First-principles data

PBEsol+D3(BJ) predicts that MgZnO2 (Pm) (remark: doubtful: it includes the strain energy of another functional's geometry) has an energy relative to the Pna21 phase of 1.05 meV atom⁻¹.

MACE-MPA-0 (machine-learned potential) gives CdTiO3 (Pmc21) an energy relative to the Pna21 phase of 1.51 meV atom⁻¹.